We ran rev-vdW-DF2 on Cl4 Cs1 Sc1 in #137 and found that its hole mass (harmonic mean over directions) is 2.009 m_e.
We ran WC on Tl2ClI in Amm2 and found that its mean electron effective mass is 0.32 electron masses.